crystal; space group; method; result
La1 O6 Ru1 Sb1; #149; r²SCAN shifted to the HSE06 gap; "refractive index in the long-wavelength limit 2.23; ε_inf 4.95; refractive index at a wavelength of 589 nm 2.25; zero-frequency electronic birefringence Δn(0) 0.299; refractive-index anisotropy at 589 nm 0.285; photon energy at which the direct absorption coefficient reaches 1 μm⁻¹ 1.81 eV"
Al2 O6 Sr1 Ti1; #15; r²SCAN shifted to the HSE06 gap; "refractive index in the long-wavelength limit 1.75; ε_inf 3.08; refractive index at a wavelength of 589 nm 1.78; zero-frequency electronic birefringence Δn(0) 0.088; refractive-index anisotropy at 589 nm 0.092; Abbe number (ν_d) 44"